Compound; Case; Functional; Remark; 2D density of Hf(film)···W(electrode) close contacts [per nm²]; Closest Hf(film)···W(electrode) contact [angstrom]; Average contact length d_avg from hafnium in the film to tungsten in the electrode [angstrom]
short-circuited W(110)/Hf0.5Zr0.5O2(001)/W(110) capacitor with a polar Pca2_1 film; 8 cation planes thick, ordered alloy, bcc W strained to fit the film, abrupt single-domain model, polarization counted from cubic fluorite, with Nb in place of all the outermost cations and 1/2 O added for each outermost cation at its top interface, polarized toward the top interface, at the interface that the polarization points away from; r2SCAN+rVV10; not checked against measurements; 15.1; 2.94; 3.52